crystal; symmetry; system; method; result
orthorhombic nickel germanide; Pnma, no. 62; +3% uniaxial deformation along [010]; LDA; density of states within about 0.2 eV of the Fermi level 0.333 states/eV per atom
VMo₂; P3̄m1, no. 164; -; LDA+SOC; "density of states within about 0.2 eV of the Fermi level 0.580 states/eV per atom; mean Fermi velocity 6.218 10⁵ m/s"
Ta₂Ru₂IrCo₃; C2/m, no. 12; -; LDA; density of states within about 0.2 eV of the Fermi level 1.012 states/eV per atom
LaNb₂Ru₃; P4/mmm, no. 123; -; PBEsol; "density of states within about 0.2 eV of the Fermi level 0.690 states/eV per atom; shear modulus (Hill average) 64.39 GPa; Young's modulus (Hill average) 171.3 GPa; elastic constant C11 297.1 GPa; elastic constant C12 102.7 GPa; elastic constant C13 102.7 GPa"